First-principles data

When Er2BiTe (R-3m) (on the lattice of Y2BiTe) is calculated with SevenNet-l3i5 (machine-learned potential), the min. optical phonon freq. at Γ (imag. as negative) is 57.89 1/cm.

We ran optPBE-vdW on AgLaScY (P4mm) and found that its volume per atom is 27.3 Å^3/atom.

We ran DFT-HSE06 on half-Heusler BiHfIr and found that its theoretical E_gap is 0.17 eV.

We ran DFT-r2SCAN on K2O4RbRe (I-4) and found that its min. optical phonon freq. at Γ (imag. as negative) is 79.86 1/cm, its mean high-frequency relative permittivity is 2.942, its n_avg (long-wavelength limit, mean over directions) is 1.715 and its linear birefringence (e-ray index minus o-ray index) is -0.071.

When F6NiSc (R-3) (pressure: 6 GPa) is calculated with optB86b-vdW, the average DOS within approximately ±0.2 eV of the Fermi level is 0.584 states/eV per atom, the spin polarization P close to the Fermi level is 100 % and the highest spin magnetic moment among all atomic sites is 0.796 Bohr magnetons.

When Cu6InRh3Sn2 (C2/m) ([010], [100] shear strain component = +3%) is calculated with optB88-vdW, the average DOS within approximately ±0.4 eV of the Fermi level is 0.376 states/eV per atom.

We ran DFT-r2SCAN on CaInLaSn (F-43m) and found that its formation energy from the elements is -0.66 eV per atom.

We ran PET-OMAD-S+D3(BJ) (machine-learned potential) on beta-InSe and found that its min. optical phonon freq. at Γ (imag. as negative) is 13.50 1/cm.

When Nb3Ru (P4/mmm) is calculated with DFT (LDA), the volume per atom is 16.0 Å^3/atom.

We ran DFT-HSE06 on PbPd5 (R32) and found that its formation energy from the elements is -0.33 eV per atom.

When F6GaY (Fm-3m) is calculated with DFT (LDA), the static εr is 5.8.

When AsCaPt (P-6m2) (with the lattice vectors of LaPtAs) is calculated with DFT-HSE06, the average DOS within approximately ±0.2 eV of the Fermi level is 0.391 states/eV per atom and the average electron speed at the Fermi level is 6.902 10⁵ m/s.